CaGe2O5 [Pbam], H substituting for O (site 1 of 4), 1 in 20 | r²SCAN | lattice parameter a: 7.240 Å | length of lattice vector b: 8.435 Å | c: 5.751 Å | ⟨dNN⟩ (dopant site, 2-fold coordination): 1.901 Å | ΔV/V (per-atom volumes): 0.572 %
BiAs3S6 [P21/m] | r2SCAN+D3(BJ) | lattice parameter a: 11.28 Å | length of lattice vector b: 3.681 Å | c: 11.50 Å
Ga₃InPSb₃ [R3m], tin replacing gallium (Sn_Ga), substituted fraction x = 1/12 | r²SCAN | lattice parameter a: 8.650 Å | c: 10.57 Å | ⟨dNN⟩ (dopant site, 4-fold coordination): 2.785 Å | ΔV/V (per-atom volumes): 2.132 %
Al₃GaSb₄ [Amm2], selenium replacing antimony (Se_Sb) (next to 4 Al), substituted fraction x = 1/16 | r²SCAN | lattice parameter a: 4.377 Å | length of lattice vector b: 8.685 Å | c: 12.26 Å | ⟨dNN⟩ (dopant site, 4-fold coordination): 2.606 Å | ΔV/V (per-atom volumes): -0.895 %
InCu₃ [I4/mmm], palladium replacing copper (Pd_Cu) (site 2 of 2), substituted fraction x = 1/24 | r²SCAN | lattice parameter a: 3.823 Å | c: 7.623 Å | ⟨dNN⟩ (dopant site, 12-fold coordination): 2.736 Å | ΔV/V (per-atom volumes): 0.785 %
Ga₄NP₂As [P-4m2], sulfur replacing arsenic (S_As), substituted fraction x = 1/4 | r²SCAN | lattice parameter a: 3.734 Å | c: 10.46 Å | ⟨dNN⟩ (dopant site, 4-fold coordination): 2.422 Å | ΔV/V (per-atom volumes): -0.064 %
IrTa [Pmma], niobium replacing iridium (Nb_Ir) (site 1 of 2), substituted fraction x = 1/12 | r²SCAN | lattice parameter a: 13.77 Å | length of lattice vector b: 2.921 Å | c: 4.795 Å | ⟨dNN⟩ (dopant site, 12-fold coordination): 2.885 Å | ΔV/V (per-atom volumes): 1.371 %
Ir₂Ca₃Si₄ [C2/m], sodium replacing calcium (Na_Ca) (8-fold site), substituted fraction x = 1/9 | r²SCAN | lattice parameter a: 11.10 Å | length of lattice vector b: 4.129 Å | c: 8.006 Å | ⟨dNN⟩ (dopant site, 8-fold coordination): 3.225 Å | ΔV/V (per-atom volumes): 0.274 %
Cd₃Mg₃Se₂Te₄ [P3m1], sodium replacing magnesium (Na_Mg) (site 2 of 3), substituted fraction x = 1/9 | r²SCAN | lattice parameter a: 4.472 Å | c: 22.27 Å | ⟨dNN⟩ (dopant site, 4-fold coordination): 2.911 Å | ΔV/V (per-atom volumes): 0.620 %
AgBaSb [P-6m2], tin replacing antimony (Sn_Sb) (site 2 of 2), substituted fraction x = 1/12 | r²SCAN | lattice parameter a: 4.833 Å | c: 14.23 Å | ⟨dNN⟩ (dopant site, 3-fold coordination): 2.752 Å | ΔV/V (per-atom volumes): 0.290 %
B₃P₂As [Pmm2], beryllium replacing boron (Be_B) (site 2 of 4), substituted fraction x = 1/12 | r²SCAN | lattice parameter a: 3.284 Å | length of lattice vector b: 9.823 Å | c: 4.665 Å | ⟨dNN⟩ (dopant site, 4-fold coordination): 2.083 Å | ΔV/V (per-atom volumes): 1.988 %
Cd3S2Te [Fdd2], Se substituting for S (site 3 of 3), 1 in 8 | r²SCAN | lattice parameter a: 8.659 Å | length of lattice vector b: 25.99 Å | c: 12.21 Å | ⟨dNN⟩ (dopant site, 4-fold coordination): 2.659 Å | ΔV/V (per-atom volumes): 1.101 %
Al₂Ta₂Ti₃C₃ [R3m] | r²SCAN | lattice parameter a: 3.083 Å | c: 48.73 Å
Al₂GaInN₄ [P-42c] | r²SCAN | lattice parameter a: 4.567 Å | c: 9.041 Å
GaSrSi [P-6m2], zinc replacing gallium (Zn_Ga), substituted fraction x = 1/8 | r²SCAN | lattice parameter a: 4.184 Å | c: 4.729 Å | ⟨dNN⟩ (dopant site, 3-fold coordination): 2.382 Å | ΔV/V (per-atom volumes): 0.151 %
GeSb₃Se₆ [P1], chlorine replacing selenium (Cl_Se) (next to 1 Ge and 1 Sb), substituted fraction x = 1/18 | rVV10 | lattice parameter a: 7.209 Å | length of lattice vector b: 7.102 Å | c: 7.853 Å
cubic Laves phase Ir₂Sc, magnesium replacing scandium (Mg_Sc), substituted fraction x = 1/8 | r²SCAN | lattice parameter a: 7.368 Å | ⟨dNN⟩ (dopant site, 16-fold coordination): 3.084 Å | ΔV/V (per-atom volumes): -0.188 %
GaAl6P7 [R3] | r²SCAN | lattice parameter a: 10.23 Å | c: 9.474 Å
GaIn₆Ca [P4/mmm] | r²SCAN | lattice parameter a: 6.818 Å | c: 4.363 Å
In₃AuMg₁₂ [P4/mmm], thallium replacing indium (Tl_In) (site 1 of 2), substituted fraction x = 1/6 | r²SCAN | lattice parameter a: 4.432 Å | c: 17.43 Å | ⟨dNN⟩ (dopant site, 12-fold coordination): 3.152 Å | ΔV/V (per-atom volumes): 0.137 %
Al₂Ga₈Zn [Cmmm], tin replacing aluminum (Sn_Al), substituted fraction x = 1/6 | r²SCAN | lattice parameter a: 5.602 Å | length of lattice vector b: 5.535 Å | c: 12.74 Å | ⟨dNN⟩ (dopant site, 12-fold coordination): 3.116 Å | ΔV/V (per-atom volumes): 2.760 %
Ga₅InPSb₅ [P3m1] | r²SCAN | lattice parameter a: 4.311 Å | c: 21.17 Å
Cr₂₃C₆ [Fm-3m], lutetium replacing chromium (Lu_Cr) (3-fold site), substituted fraction x = 1/23 | r²SCAN | lattice parameter a: 10.62 Å | ⟨dNN⟩ (dopant site, 3-fold coordination): 2.293 Å | ΔV/V (per-atom volumes): 4.009 %
Bi₂Ni₃Se₂ [C2/m] | r²SCAN | lattice parameter a: 11.23 Å | length of lattice vector b: 8.195 Å | c: 8.096 Å